crystal  system  theory  remark  result
clean Si(001)-2×1  band of the bend of GeH bonded to three Si (2 modes per cell) at the reacting site after the step PH3(g) → PH2* + H* (at the two atoms of one dimer (bare Si and bare Ge)), 2.4 nm² cell  PBEsol  not checked against measurements; the product may have lower forms; rough, from few k-points  IR intensity per cell summed over both in-plane directions 790 km/mol
hydroxylated α-cristobalite SiO2(101) (single silanols, 4.9 OH/nm²)  band of the Si-O stretch of O bonded to two Si (mixed with the O-Si stretch of SiH3 bonded to O; one mode per cell) at the reacting site before the step O-SiH3* + H2O → O-SiH2(OH)* + H2 (earlier: SiH3(NiPr2) binds at O-H and loses NiPr2 as HNiPr2), simulation cell of 1.6 nm²  PBEsol  not checked against measurements  IIR per cell (E ⊥ surface) 240 km/mol